We ran RPBE on an ordered alloy with Ge substituting for 1 of 8 Ga atoms in GaAs (space group F-43m, no. 216) (charge-neutral Ga7GeAs8 cell with F-43m symmetry, under [111] uniaxial tensile stress, remaining stresses zero) (remark: not checked against measurements; earlier instabilities weren't tested) and found that its ideal tensile strength (ITS, first local maximum in true stress) is 8.63 GPa, its ε_eng at peak tensile stress is 15 % and its change in ideal tensile strength relative to the pure host is -9.8 %.
We ran DFT-r2SCAN on GaN (space group P63mc) (wurtzite structure, in tension along [2-1-10], other stresses relaxed) (remark: this method missed its lab check) and found that its ideal tensile strength (ITS, first local maximum in true stress) is 39.1 GPa and its σ_ideal/E is 0.129.
We ran RPBE on W (space group Im-3m) (in tension along [221], other stresses relaxed) (remark: the same calculation in r2SCAN missed its lab check) and found that its ideal tensile strength (ITS, first local maximum in true stress) is 39.4 GPa.
When C (space group P63/mmc, no. 194) (layered graphitic form, fully relaxed tensile deformation in the [2-1-10] direction) is calculated with optB88-vdW (remark: the same calculation in r2SCAN+rVV10 missed its lab check), the ideal tensile strength (ITS, first local maximum in true stress) is 113.2 GPa.